DFT results

| formula | symmetry | method | polycrystalline transverse sound velocity [km/s] | Debye temperature (elastic) [K] |
|---|---|---|---|---|
| ZnHgCd$_2$Te$_4$ | Pm | LDA | 1.617 | 170.3 |